Simulation summary

PBE0-D3(BJ)//ωB97X-D3(BJ) predicts that gaseous RuH2Cl (name: chlorodihydridoruthenium) (remark: not checked against measurements) has an anion vertical detachment energy of 2.33 eV.

RPBE predicts that adsorbed Ru cluster of size n = 5 on Cu(100) (before reaction with the surface) (remark: the same calculation in r2SCAN+rVV10 missed its lab check; its magnetic state differs between methods) has an energy of the heaped or upright form less the flat-lying form of -0.11 eV.

DD-PBE0 gives a substitutional fluorine impurity (F_O) in low-density (5.53 g cm⁻³) amorphous InGaZnO₄ (where the host O had one 1.85 Å bond to Ga and two bonds to Zn of 1.87 and 1.97 Å) (remark: a learned potential made the glass; not checked against measurements; one site in one model) a reaction energy of filling the O vacancy (negative if favourable) (from ½F2, charge 0 when empty and +1 when filled, Fermi level at the conduction band minimum) of -4.46 eV and a reaction energy of filling the O vacancy (negative if favourable) (from ½F2, charge +2 when empty and +1 when filled, Fermi level at the conduction band minimum) of -4.90 eV.

PBEsol on HSE06 geometries gives Au on Si's site in alpha-quartz SiO2 [P3221] (charge 0, spin 1/2, about C1 symmetry, nucleus: Si with 4 O at 1.60 to 1.65 Å, 4.81 Å from the atom with the most spin) (remark: the isotropic part lacks core polarization) an isotropic ²⁹Si hyperfine coupling a of 9.05 MHz and an axial ²⁹Si hyperfine coupling b (A∥ = a + 2b) of -0.39 MHz.

HSE06 ΔSCF gives an O atom (bonded to 2 Al at 1.78 to 1.94 Å, 1 Zn at 1.99 Å and 1 Ga at 2.29 Å; 0.5 Å into the amorphous Al2O3 from the interface) in a stack of amorphous InGa₃Zn₂O₈ with an amorphous Al₂O₃ overlayer (remark: atoms' shifts narrowly missed their lab check; one small model of the interface; includes this model's interface dipole) a core-level O 1s binding-energy shift (relative to the mean line inside the amorphous InGa3Zn2O8) of 0.25 eV.

one-shot HSE06 on r2SCAN+rVV10 orbitals and geometries predicts that a freestanding (101)-oriented HfO₂ thin film 8 cation layers thick, cut from the ferroelectric orthorhombic Pca2_1 phase (polar axis along c, 1 H₂O adsorbed on each surface per 36 Å² cell) (remark: not checked against measurements; it may have no barrier to the lower form; sensitive to the arrangement of H; only metastable; the k-mesh can miss a band edge) has an ionisation energy (polarization's positive face) of 5.63 eV, an ionisation energy (polarization's negative face) of 7.90 eV, an electron affinity (polarization's positive face) of 1.26 eV, an electron affinity (polarization's negative face) of 3.53 eV and a calculated band gap (counting any surface states) of 4.37 eV.

ωB97X-D3(BJ) predicts that gaseous SiClI⁺ (doublet, cation of: chloroiodosilylene) has a Si-Cl distance of 1.967 Å, a Si-I distance of 2.325 Å and a Cl-Si-I angle of 122 degrees.

B2GP-PLYP-D3(BJ)//ωB97X-D3(BJ) predicts that the gas-phase ion-pair formation e⁻ + AlMe(iPr) → Al(iPr)⁺ + CH3⁻ + e⁻ (remark: not checked against measurements) has a thermochemical threshold energy at 0 K of 9.04 eV.

CCSD(T)//ωB97X-D3(BJ) gives the dissociative attachment process e + HfF₂Cl₂ → Cl + HfF₂Cl⁻ in the gas phase (remark: not checked against measurements) a thermochemical threshold energy at 0 K of 3.87 eV.

DFT-LDA gives ZrO₂:Ge (Pca2₁, Ge on 6.25% of cation sites) ((001) thin film under +1% epitaxial strain, equal biaxial, one Zr₃₀Ge₂O₆₄ SQS supercell, single-domain, Cartesian 1 along the longest lattice vector of the polar cell, 3 along +P with fluorite as the zero of polarization) (remark: not checked against measurements) an elastic constant C11 of 305 GPa, an elastic constant C22 of 368 GPa, an elastic constant C33 of 365 GPa, an elastic constant C23 of 130 GPa, an elastic constant C13 of 105 GPa and an elastic constant C12 of 113 GPa.

r2SCAN meta-GGA predicts that zinc-blende SiC (3C, F-43m) with 6.25% N substitution on the C sublattice (3.0×10²¹ dopants/cm³) (neutral dopants in a periodic supercell, undoped r2SCAN lattice parameters) (remark: not checked against measurements) has a change from spin-orbit coupling in the Fermi level's depth in the band (undoped host with as many electrons in rigid bands) of 0.000 eV.

HSE06 on r2SCAN+rVV10 geometries gives perovskite-phase SrTiO₃ with Ba occupying 4 of the Sr sites in 8 formula units (one quasi-random cell, (001) film at +3% biaxial strain, space group Ama2) (remark: not checked against measurements; for one orientation of the dopants) a calculated band gap of 3.86 eV.

HISS predicts that interstitial H near the interface of SiO2 on the polar faces of 4H-SiC (1.1 Å into the amorphous SiO2 from interface 2, the C face, (000-1), of 4H-SiC against SiO2, bonded to 1 O at charge +1, bonded to 1 O at charge -1, Fermi level at the VBM of 4H-SiC, against H2 molecules) (remark: one site in one model; probably a metastable form; the H stays a proton, with its electrons on the stack's own atoms; its depth differs with its charge; not checked against measurements) has a formation energy (charge -1) of 0.93 eV.

scalar-relativistic Hartree-Fock predicts that an isolated pair of neutral Li and Al atoms (lowest electronic state found, classical scattering by the repulsive part of the potential, by centre-of-mass energy) (remark: not checked against measurements) has a momentum-transfer cross section (at 100 eV) of 1.35 Å², a momentum-transfer cross section (at 300 eV) of 0.632 Å², a momentum-transfer cross section (at 1000 eV) of 0.203 Å² and a momentum-transfer cross section (at 3000 eV) of 0.0609 Å².

transition-state theory on r2SCAN+rVV10 gives the reaction CH3S* + H2 → MeSH + H* at a full inhibitor layer of methanethiol (bound by MeSH → CH3S* + ½ H2; 7.8 per nm²) on bare Mo(110) slab (1.54 nm² supercell, gas pressure 10 Pa) (remark: this method missed its lab check on layers' densities and losses) a Arrhenius activation energy of the reaction from the adsorbed state (250 °C) of 0.94 eV, a log10 of the prefactor of the reaction from the adsorbed state in s⁻¹ (250 °C) of 8.7, a log10 of the rate constant of the reaction from the adsorbed state in s⁻¹ (250 °C) of -0.4, a log10 of the reverse rate constant in s⁻¹ (250 °C) of 11.9 and a log10 of the reaction probability per collision (250 °C) of -12.4.

r2SCAN+rVV10 on rescaled PBEsol geometries predicts that Ti(0001) surface [P6₃/mmc, No. 194] (non-reconstructed) (remark: not checked against measurements) has a surface energy of 2.40 J/m². When Ti (phase not stated) is measured, the mean surface energy is 1.69 J/m² (at the melting point).